Calculated properties

pristine ruthenium (0001) substrate, C atom (in C4H11OSi; bonded to 3 H and Si) of reacted SiMe3(OEt) (split into C4H11OSi (on Ru) and CH3 (on Ru)), coverage 0.99 per nm² by RPBE ΔSCF on r2SCAN+rVV10 geometries (remark: not checked against measurements; other products may be lower) → core-level C 1s binding-energy shift (relative to C bonded to 3 H and Si in gaseous SiMe3(OEt), after adding the adsorbate-free surface's work function) -1.44 eV
pair of neutral Na and S atoms in vacuum, lowest electronic state found, relative to the separate atoms by scalar-relativistic ωB97M-V (remark: not checked against measurements) → two-body interaction energy at 0.9 Å separation 62.86 eV, two-body interaction energy at 1 Å separation 41.43 eV, two-body interaction energy at 1.1 Å separation 28.23 eV, two-body interaction energy at 1.2 Å separation 19.66 eV, two-body interaction energy at 1.3 Å separation 13.69 eV, two-body interaction energy at 1.4 Å separation 9.245 eV
Si-I, complex formed by H at an interstitial site and O at an interstitial site, charge 0, spin 1/2, about Cs symmetry, nucleus: Si with 4 Si at 2.35 to 2.36 Å, 3.51 Å from the atom with the most spin, mean of 2 alike by PBEsol on HSE06 geometries (remark: this charge is never the stable one; probably depends on the cell's size; the isotropic part lacks core polarization) → ²⁹Si isotropic hyperfine coupling constant -18.5 MHz, A_dip(²⁹Si) (A∥ = A_iso + 2A_dip) 0.52 MHz
amorphous In-Zn-O with In:Zn = 1:3, O atom (bonded to 1 In and 3 Zn; to 1 In and 4 Zn without the defect; 3.10 Å from the defect) at an O vacancy (charge +2; the missing O was bonded to 3 In and 1 Zn; nearest metals Zn at 1.7 Å, In at 2.6 Å, In at 2.7 Å, In at 2.8 Å and Zn at 3.2 Å) by r2SCAN (remark: not checked against measurements; a learned potential made the glass; includes a lasting rearrangement of the glass; without the cell's charged background, about 0.2 eV higher per unit of positive charge; with the core hole its sign may differ) → O 1s BE shift (initial state only) vs. mean O BE of the defect-free film -0.17 eV, ΔE_B(O 1s, initial state) with respect to the same site in the defect-free cell -0.29 eV
gas-phase dissociative ionization e⁻ + AlCl2(NMe3) → AlCl(NMe3) + Cl⁺ + 2 e⁻ by r2SCAN-D4//ωB97X-D3(BJ) (remark: not checked against measurements) → thermodynamic threshold (T = 0 K) 17.11 eV
wurtzite Al0.75Sc0.25N with Y on 16.7% of the cation sites, (0001) film at -3% biaxial strain, one quasi-random Al28Sc12Y8N48 cell by PBEsol (remark: not checked against measurements) → unit-cell parameter a 3.257 Å, lattice parameter c 5.231 Å
gas-phase reaction TaF4Cl → TaF3Cl + F by ωB97M(2)//PBE0-D3(BJ) → bond dissociation enthalpy (BDE) at 298 K 567.0 kJ mol⁻¹
glassy InGaZnO4, reaction Zn-O + H2O → Zn-OH + H-O of one molecule with one Zn-O bond, at one 2.06 Å bond picked as typical, with the attacked Zn bonded to 5 O, and the leaving O to 1 Ga, 1 Zn and 2 In at angles of 95°, 104° and 125° to the bond, in the product by r2SCAN+rVV10 (remark: a learned potential made the glass; other bonds change too; the molecule falls apart with no barrier) → Bader charge on the attacked Zn atom 1.26 e, net Bader charge on the departing O -1.33 e, Bader effective charge of the O atom originating from the molecule -1.33 e, Bader charge on the transferred H atom 0.65 e
monoclinic HfO2 (space group P21/c), Al on Hf's site next to a vacancy of O, in its lowest form at each charge by DD-r2SCAN (remark: not checked against measurements) → donor level (+/0) above E_v 4.70 eV, pressure dependence of the (+1/0) level above E_V, d(E_T − E_V)/dP 8 meV/GPa, pressure derivative of the (+1/0) level depth below the conduction-band minimum 0 meV/GPa
bare Cu(111), reaction [C4H9O3P]H* + Hf(NMe2)4 → [C4H9O3P]Hf(NMe2)3* + HNMe2 (Hf(NMe2)4 = tetrakis(dimethylamido)hafnium) at a full inhibitor layer of butylphosphonic acid (bound by BuPO3H2 → PC4H10O3* + ½ H2; 5.4 per nm²), 1.48 nm² cell by r2SCAN+rVV10 (remark: not checked against measurements; from a constrained structure, not a true saddle) → apparent barrier (transition state vs. separated reactants) 2.24 eV, E_TS − E_IS, with the adsorbed state as initial state (IS) 2.78 eV
adsorbate-free (111) surface of CoSi2 with Si/Co/Si as its top three atomic layers, surface Co atom (bonded to 7 Si, and to C of the adsorbate; 0.3 Å below the adsorbate-free surface's top heavy atom) beside reacted COS (split into CO (on Co) and S (on Co and Si)), coverage 0.91 per nm² by RPBE ΔSCF on r2SCAN+rVV10 geometries (remark: its lab check passed, but had no case like this; its calibration, in a metal, may not carry over; other products may be lower) → E_B(Co 2p3/2) (E_F = 0, calibrated to one experimental line) 779.13 eV
dissociation of gaseous Ru(OAc) into Ru and OAc by B2GP-PLYP-D3(BJ)//ωB97X-D3(BJ) (remark: not checked against measurements; an atom's spin-orbit lowering may be too small) → bond dissociation energy at 0 K 3.61 eV
the gas-phase reaction MgCl(NMe2) → MgCl + NMe2 by a collision-limit estimate on ωB97M-V//PBE0-D3(BJ) (remark: not checked against measurements) → maximum possible log10 k∞ at 200 °C, k∞ in s⁻¹ -12.7, maximum possible log10 k∞ at 300 °C, k∞ in s⁻¹ -7.3, maximum possible log10 k∞ at 400 °C, k∞ in s⁻¹ -3.5
TiN(111) bearing a full monolayer of O on the next N sites, one third of them capped with H, vs. amorphous HfO2 at 6.7 OH/nm², initial uptake of MoO2Cl2 after the inhibitor butanethiol (100 Pa; a full layer wherever it stays), precursor at 10 Pa by transition-state theory on optB88-vdW//r2SCAN+rVV10 (no better than guessing on published processes) (remark: r2SCAN+rVV10 missed its lab check on sticking probabilities; first steps on ideal surfaces, not a film's selectivity; one patch of a glass that a learned potential made; the limits are for a further step that takes 1 s or no time; this approach missed its lab check on selectivity; uptake on oxidised TiN is rough) → lower bound of log10 of the oxidized-TiN-to-HfO2 uptake-rate ratio at 250 °C -1.2, upper bound of the log10 uptake-rate ratio of oxidised TiN to HfO2 at 250 °C 3.2
gaseous CoFCl2, name: dichlorofluorocobalt by CCSD(T)//ωB97X-D3(BJ) (remark: not checked against measurements; not a one-electron transition, so may not be a spectrum's first strong band) → vertical detachment energy (VDE) of the anion 4.81 eV
scission of surface-bound CH3C(C)(CH2)NH2 into surface-bound CH3C(CH2)NH2 and a carbon adatom on Co(0001) by optB88-vdW//rev-vdW-DF2 (remark: not checked against measurements) → reaction energy for separately adsorbed reactants and products 0.04 eV
one copper atom incorporated on the aluminum sublattice of RuAl at 2.1 Å below the Al/Ru-terminated (110) face by BEEF-vdW on rescaled rev-vdW-DF2 geometries (remark: the same calculation in rev-vdW-DF2 missed its lab check on pure metals) → reaction energy ΔE for host + Cu(s) → Cu-substituted host + Al(s) 2.26 eV, energy of the impurity at this site relative to the same kind of site 4.2 Å deep (negative means more stable here) 0.02 eV
quartz (SiO2) (space group P3_221), substitutional As impurity at the O site, net spin 1 μB at charge +2 and 0 μB at charge +1, in a metastable form at charge +1 by r2SCAN (remark: it has rearranged away from the named sites; a lower electronic state was found; a lower state was found; such energies were too low in their lab check) → vertical PL energy, conduction band electron captured by the defect at q = +2 3.22 eV, optical ionization energy (vertical) for electron detrapping from charge +1 5.16 eV, vertical PL energy, valence band hole captured by the defect at q = +1 1.45 eV, vertical hole photoionization energy of the defect in charge state +2 3.39 eV
amorphous Si3N4 with 4.3 NH2 and 4.3 NH per nm², B atom (bonded to 3 Cl, and to N of the surface) of intact adsorbed BCl3, coverage 0.86 per nm² by r2SCAN+rVV10 (remark: one small patch, and a learned potential made the glass; the surface is metastable, as it has a lower form) → shortest B–Cl bond length 1.84 Å, longest B–Cl bond length 1.88 Å, interatomic distance of the B-N bond (adsorbate to substrate) 1.55 Å, height above the topmost non-hydrogen atom of the adsorbate-free surface 0.5 Å
β-ZrF4(-111), reaction ZrBr2* + F* + SiBr4(g) → ZrBr3* + SiFBr3(g) at a top Zr atom (originally bonded to 6 F), 1.80 nm² cell by HSE06-D3(BJ)//r2SCAN+rVV10 (remark: not checked against measurements; a state may be metastable) → reaction energy of the ligand's uptake -0.10 eV
β-Ga2O3(-201) slab in vacuum (6 cation layers, bulk space group C2/m), indexed on a 12.2 × 3.0 × 5.8 Å cell, 2×1 cell, with 2 HF taken up on each face per 45 Å² cell by r2SCAN+rVV10 (remark: not checked against measurements) → average bond length d_avg in cation layer 1 from the surface (mean of both sides of the slab) 1.961 Å, average bond length d_avg in cation layer 2 from the surface (mean of both sides of the slab) 1.916 Å, average bond length d_avg in cation layer 3 from the surface (mean of both sides of the slab) 1.933 Å
one Rh atom on free-standing monolayer GaS with one S vacancy in the upper face, at the transition state for passing through by r2SCAN+rVV10 → distortion energy of the sheet 2.15 eV
bare Mo(110), N atom (in C8H24N4Ta; bonded to 2 C and Ta, and to Mo of the surface; one of 3 alike) of the adsorbed product of the step Ta(NMe2)5 → Ta(NMe2)4* + NMe2*, coverage 0.89 per nm² by r2SCAN on r2SCAN+rVV10 geometries (remark: the product may have lower forms) → ground-state QTAIM charge of N -1.27 e, atoms-in-molecules (AIM) charge on N with the core vacancy present and its charge counted -1.21 e, Bader electron gain ΔN of the adsorbate in response to core ionization (overestimates the transferred charge) 0.73, difference between the highest and lowest initial-state N 1s shifts of like atoms 0.08 eV
gaseous AgCl(C2H4), name: chloro(ethylene)silver by ωB97M-V without VV10//ωB97X-D3(BJ) → μ 7.59 D